Simulation summary

With r2SCAN-L, we obtain for AlB2-type yttrium diboride (space group P6/mmm) a density of states within about 0.4 eV of the Fermi level of 0.305 states/eV per atom. Calculations on Pt3Ge2 (space group Cmcm) with r2SCAN yield a density of states within about 0.4 eV of the Fermi level of 0.366 states/eV per atom.